Calculated properties

GaB₃Sb₃As (Pmm2)
functional: DFT-PBEsol
volume: 19 Å³/atom